Simulation summary

Calculations on C₁₁H₁₆Cl₃N₅Pd (space group P1̄) with r²SCAN+rVV10 yield a mean Bader charge (Pd) of 0.78 e, a mean Bader charge (C) of 0.39 e, a mean Bader charge (N) of -1.27 e, a mean Bader charge (H) of 0.17 e and a mean Bader charge (Cl) of -0.49 e.

With DFT (r2SCAN), we obtain for CoPt5Zn4 (space group P4/mmm) a mean Bader charge (Co) of 0.64 e, a mean Bader charge (Pt) of -0.65 e and a mean Bader charge (Zn) of 0.66 e.